{"compound": "SnSi5C6", "space_group": "P3m1", "system": "-4.5% uniaxial strain along [0001]", "method": "PBEsol", "average transverse strain [%]": 0.643}
{"compound": "Sc2O3", "space_group": "R-3c", "system": "+2% uniaxial strain along [0001]", "method": "PBEsol", "average transverse strain [%]": -0.494}
{"compound": "Sm2YCdZn4", "space_group": "R-3m", "system": "-2% uniaxial strain along [0001]", "method": "LDA", "average transverse strain [%]": 0.389}
{"compound": "CoNi4Si10", "space_group": "R-3m", "system": "-0.75% uniaxial strain along [0001]", "method": "r2SCAN", "average transverse strain [%]": 0.159}
{"compound": "ordered Ga0.25Al0.75N", "space_group": "P3m1", "system": "+0.8% uniaxial strain along [0001]", "method": "PBEsol", "average transverse strain [%]": -0.156}
{"compound": "TlCu4Se3", "space_group": "P4/mmm", "system": "-2% uniaxial strain along [001]", "method": "PBEsol", "average transverse strain [%]": 0.817}
{"compound": "GaBNP", "space_group": "P-6m2", "system": "+2.4% uniaxial strain along [11-20]", "method": "PBE+D3(BJ)", "average transverse strain [%]": -0.467}
{"compound": "WMoS4", "space_group": "P-6m2", "system": "-2% uniaxial strain along [11-20]", "method": "PBE+D3(BJ)", "average transverse strain [%]": 0.340}
{"compound": "Ba2F2ClI", "space_group": "P4mm", "system": "-0.5% uniaxial strain along [110]", "method": "PBEsol", "average transverse strain [%]": 0.171}
{"compound": "YSc2InN4", "space_group": "I-4m2", "system": "-1.6% uniaxial strain along [110]", "method": "PBEsol", "average transverse strain [%]": 0.359}
{"compound": "AlAsO4", "space_group": "P3121", "system": "-1.6% uniaxial strain along [0001]", "method": "PBE", "average transverse strain [%]": 0.440}
{"compound": "LiCuZr4Sb6", "space_group": "I-42m", "system": "-1% uniaxial strain along [110]", "method": "PBEsol", "average transverse strain [%]": 0.376}